Simulation summary

[transition-state theory on rev-vdW-DF2//r2SCAN+rVV10] β-Si3N4(0001) with 6.0 OH and 6.0 NH per nm², carrying the product of Ru(chd)(CO)3 → Ru(chd)(CO)2* + CO, reaction Ru(chd)(CO)2* + H2 → Ru(chd)(CO)(H2)* + CO, 1.50 nm² cell, gas at 10 Pa (remark: not checked against measurements; the reference surface relaxed to a lower form; the slab has a lower form; with estimated vibrations): log10 of the net rate per site in s⁻¹, ignoring competing reactions (150 °C) = -16.9, log10 of the net rate per site in s⁻¹, ignoring competing reactions (250 °C) = -13.1, log10 of the net rate per site in s⁻¹, ignoring competing reactions (350 °C) = -10.5, log10 of the net rate per site in s⁻¹, ignoring competing reactions (450 °C) = -8.6
[transition-state theory on HSE06-D3(BJ)//r2SCAN+rVV10] amorphous HfO₂ surface with an OH density of 6.7 nm⁻², reaction [C4H9S]* + HfCp2Me2 → Me* + [C4H9S]Hf(C5H5)2Me (HfCp2Me2 = bis(cyclopentadienyl)dimethylhafnium) at a full inhibitor layer of butanethiol (bound by BuSH + OH* → C4H9S* + H2O; 3.3 per nm²), less one molecule per cell,, 1.19 nm² cell, gas at 10 Pa (remark: not checked against measurements; an unconfirmed saddle; one patch of a glass that a learned potential made; with estimated vibrations): log10 of the rate constant of the reaction from the adsorbed state in s⁻¹ (250 °C) = 0.4
[rev-vdW-DF2//r2SCAN+rVV10] clean TiN(100), reaction RuCpEt(CO)2 → Ru(C5H5)Et(CO)* + CO* (RuCpEt(CO)2 = dicarbonyl(cyclopentadienyl)(ethyl)ruthenium) at a full inhibitor layer of bis(dimethylamino)dimethylsilane (bound by SiMe2(NMe2)2 → SiC4H12N* + C2H6N*; 1.1 per nm²), 1.78 nm² cell (remark: not checked against measurements; from a constrained structure, not a true saddle): transition-state energy (relative to the separated reactants) = 0.80 eV, shift of the transition-state energy by the inhibitor (inhibited less uninhibited surface, each at its best site) = 0.99 eV
[transition-state theory on rev-vdW-DF2//r2SCAN+rVV10] bare Cu(111), reaction [C4H9S]* + AlEt3 → Et* + [C4H9S]AlEt2 (AlEt3 = triethylaluminium) at a full inhibitor layer of butanethiol (bound by BuSH → C4H9S* + ½ H2; 6.1 per nm²), 1.48 nm² cell, gas at 10 Pa (remark: not checked against measurements; a higher saddle may lie on the way; a surface atom is drawn up, over an unknown barrier; an inhibitor lifts off the surface, over an unknown barrier; an unconfirmed saddle; with estimated vibrations): log10 of the net rate per site in s⁻¹, ignoring competing reactions (150 °C) = -18.2, log10 of the net rate per site in s⁻¹, ignoring competing reactions (250 °C) = -15.0, log10 of the net rate per site in s⁻¹, ignoring competing reactions (350 °C) = -12.7
[r2SCAN+rVV10] clean (0001) facet of Ru, bis(cyclopentadienyl)cobalt adsorbed on a full inhibitor layer of acetic acid (bound by AcOH → C2H3O2* + ½ H2; 7.6 per nm²), 1.57 nm² cell (remark: not checked against measurements): molecular adsorption energy (negative if bound) = -0.36 eV
[transition-state theory on optB88-vdW//r2SCAN+rVV10] bare W(110), reaction [C2H6N]* + HfI4 → I* + [C2H6N]HfI3 at a full inhibitor layer of bis(dimethylamino)dimethylsilane (bound by SiMe2(NMe2)2 → SiC4H12N* + C2H6N*; 1.3 per nm²), 1.48 nm² cell, gas at 10 Pa (remark: not checked against measurements; with estimated vibrations): log10 of the rate constant of desorption of the gaseous product in s⁻¹ (250 °C) = 11.5
[transition-state theory on rev-vdW-DF2//r2SCAN+rVV10] bare Co(0001), dicarbonyl(cyclopentadienyl)cobalt adsorbed on a full inhibitor layer of acetylacetone (enol) (bound by Hacac → C5H7O2* + ½ H2; 2.7 per nm²), 1.47 nm² cell, gas at 10 Pa (remark: not checked against measurements; with estimated vibrations): log10 of the equilibrium fractional coverage by the intact molecule, ignoring reactions (250 °C) = -9.5
[rev-vdW-DF2//r2SCAN+rVV10] amorphous MoO₃ with an OH density of 4.1 nm⁻², as a model of native Mo oxide, reaction [C4H12NSi]* + Ru(tmm)(CO)3 → [C4H12NSi]Ru(tmm)(CO)2* + CO (Ru(tmm)(CO)3 = tricarbonyl(trimethylenemethane)ruthenium) at a full inhibitor layer of bis(dimethylamino)dimethylsilane (bound by SiMe2(NMe2)2 + H* → SiC4H12N* + C2H7N; 2.0 per nm²), less one molecule per cell,, 1.46 nm² cell (remark: not checked against measurements; from a constrained structure, not a true saddle; its electronic state is in doubt; one patch of a glass that a learned potential made): transition-state energy (relative to the separated reactants) = 1.13 eV, activation barrier (from the adsorbed state) = 1.90 eV
[HSE06-D3(BJ)//r2SCAN+rVV10] methylated amorphous SiO2 (a model of SiOCH), with 2.8 Si-CH3 and 1.4 OH per nm², reaction O-[C3H9Si]* + Ni(dmap)2 → O-Ni(dmap)* + [C3H9Si]dmap (Ni(dmap)2 = bis(1-dimethylamino-2-propoxo)nickel) at a full inhibitor layer of (dimethylamino)trimethylsilane (bound by SiMe3(NMe2) + H* → SiC3H9* + C2H7N; 0.7 per nm²), 1.45 nm² cell (remark: not checked against measurements; an unconfirmed saddle; one patch of a glass that a learned potential made; the slab may have a lower form): transition-state energy (relative to the separated reactants) = 1.32 eV, activation barrier (from the adsorbed state) = 2.30 eV
[transition-state theory on rev-vdW-DF2//r2SCAN+rVV10] disordered RuO₂ on Ru(0001) with an OH density of 3.8 nm⁻² (ruthenium native-oxide model), reaction Ru(EtCp)2 → C14H17Ru* + H* (by C-H scission; Ru(EtCp)2 = bis(ethylcyclopentadienyl)ruthenium), 1.57 nm² cell, gas at 10 Pa (remark: this method missed its lab check on sticking probabilities; an approximate top, which may be no true saddle; its electronic state is in doubt; one patch of a glass that a learned potential made): Arrhenius activation energy of the reaction from the adsorbed state (250 °C) = 0.71 eV, log10 of the rate constant of the reaction from the adsorbed state in s⁻¹ (250 °C) = 5.9, log10 of the reverse rate constant in s⁻¹ (250 °C) = 1.8, log10 of the forward rate per site in s⁻¹, ignoring the reverse reaction (250 °C) = 1.4
[HSE06-D3(BJ)//r2SCAN+rVV10] H/Si(100)-(2×1) at one H per dimer atom, reaction Si-H* + Ru(acac)2(CO)2 → Si-Ru(acac)(CO)2* + Hacac (Ru(acac)2(CO)2 = bis(acetylacetonato)dicarbonylruthenium), 2.36 nm² cell (remark: r2SCAN+rVV10 missed its lab check on barriers; the saddle may be that of another motion): activation barrier (from the adsorbed state) = 1.55 eV, transition-state energy (relative to the separated reactants) = 0.85 eV
[transition-state theory on ωB97M-V//r2SCAN+rVV10] hydroxylated w-ZnO(0001) with 5.6 bridging OH nm⁻², HfCl4 adsorbed on a full inhibitor layer of (dimethylamino)trimethylsilane (bound by SiMe3(NMe2) + H* → SiC3H9* + C2H7N; 2.8 per nm²), less one molecule per cell,, 1.44 nm² cell, gas at 10 Pa (remark: not checked against measurements; the polar slab has an unscreened field; with estimated vibrations): log10 of the equilibrium fractional coverage by the intact molecule, ignoring reactions (250 °C) = 0.0
[transition-state theory on optB88-vdW//r2SCAN+rVV10] amorphous Ta2O5 with 4.7 OH per nm², reaction O-H* + SiMe3(NMe2) → O-SiMe3* + HNMe2 (SiMe3(NMe2) = (dimethylamino)trimethylsilane), 1.27 nm² cell, gas at 10 Pa (remark: r2SCAN+rVV10 missed its lab check on sticking probabilities; a lower path may exist; one patch of a glass that a learned potential made; the slab has a lower form): log10 of the rate constant of the reaction from the adsorbed state in s⁻¹ (250 °C) = 7.3, log10 of the reverse rate constant in s⁻¹ (250 °C) = 1.8, log10 of the reaction probability per collision (250 °C) = -0.7
[rev-vdW-DF2//r2SCAN+rVV10] wurtzite CoO(0001) with 5.7 bridging OH per nm² (a model of native cobalt oxide), reaction C6H11O* + H2O → C6H12O + OH* at a full inhibitor layer of 3-hexyne (bound by hexyne + H* → C6H11*; 2.8 per nm²), 1.40 nm² cell (remark: r2SCAN+rVV10 missed its lab check on layers' densities and losses; a higher saddle may lie on the way; includes a rearrangement of the surface; the top comes before the co-reactant splits; this method nearly closes the oxide's gap): activation barrier (from the adsorbed state) = 1.32 eV
[transition-state theory on HSE06-D3(BJ)//r2SCAN+rVV10] amorphous Al2O3 with 7.2 F per nm², tricarbonyl(trimethylenemethane)ruthenium adsorbed on a full inhibitor layer of (dimethylamino)trimethylsilane (bound by SiMe3(NMe2) → SiMe3(NMe2)*; 0.9 per nm²), 1.11 nm² cell (remark: not checked against measurements; one patch of a glass that a learned potential made; the slab has a lower form; with estimated vibrations): Arrhenius activation energy of molecular desorption (250 °C) = 0.80 eV, log10 of the rate constant of molecular desorption in s⁻¹ (150 °C) = 8.0, log10 of the rate constant of molecular desorption in s⁻¹ (250 °C) = 9.9, log10 of the rate constant of molecular desorption in s⁻¹ (350 °C) = 11.1
[rev-vdW-DF2//r2SCAN+rVV10] molybdenum (110) surface with an ordered (2×1) oxygen adlayer in three-fold hollows at half-monolayer coverage, reaction MoO2Cl2 → MoO2Cl* + Cl* at a full inhibitor layer of aniline (bound by aniline → C6H6N* + ½ H2; 3.9 per nm²), less one molecule per cell,, 1.82 nm² cell (remark: not checked against measurements; the inhibitors move aside, over an unknown barrier): reaction energy (from the separated reactants to the adsorbed products) = -1.18 eV